Simulation summary

When the band of the Ru-N stretch of NH2 bonded to N and Ru (mixed with the skeletal bend at NH bonded to N and Ru; one mode per cell) at the reacting site after the step O-Ru(EtCp)* + N2H4 → O-Ru(NHNH2)* + EtCpH (earlier: Ru(EtCp)(dmpd) binds at O-H and loses dmpd as Hdmpd; dmpd = 2,4-dimethylpentadienyl) on α-cristobalite SiO2(101) with 4.9 single silanols per nm² (1.6 nm² cell) is calculated with rev-vdW-DF2 (remark: the product may have lower forms), the avg. bond length (stretching bonds) is 2.072 Å.